Calculated properties

## (101) face of α-cristobalite (SiO2) bearing 4.9 single silanols (≡Si–OH) per square nanometre, reaction O-AlEt2* + OH → O-AlEt(CH2CH2)* + H2O (hydrogen abstraction by a radical; following O-H* + AlEt3 → O-AlEt2* + C2H6; the grafted Al is bonded to one O and one OH of the surface), calculated in a cell of 1.63 square nanometers
HSE06-D3(BJ)//r²SCAN+rVV10 results
computed E_LUMO − E_HOMO of the thin slab before the step (surface states counted): 5.11 eV
highest occupied level of the slab relative to the vacuum level before the reaction: -6.53 eV
pre-reaction slab LUMO (vs. vacuum): -1.42 eV
computed energy gap of the reacted thin slab including surface states once any gaseous product has left: 3.16 eV
highest occupied level of the slab relative to the vacuum level after the reaction and removal of any gaseous product: -4.66 eV
lowest unoccupied energy level of the product slab with respect to vacuum, without any gaseous by-product: -1.50 eV

## bare (001) face of silicon in its (2×1) phase, reaction B(CH3)3(g) → B(CH3)2* + CH3* (dissociative adsorption; the two halves go to the two atoms of one dimer) at whichever two nearby dimer atoms give the lowest path (bare Si and bare Si), calculated in a cell of 2.36 square nanometers
HSE06-D3(BJ)//r²SCAN+rVV10 results
remark: its k-points omit Γ, so the gap may be too wide
computed E_LUMO − E_HOMO of the thin slab before the step (surface states counted): 0.94 eV
highest occupied level of the slab relative to the vacuum level before the reaction: -5.49 eV
pre-reaction slab LUMO (vs. vacuum): -4.55 eV
computed thin-slab E_g at the TS including surface states: 0.99 eV
computed thin-slab band gap including surface states with the products adsorbed: 1.00 eV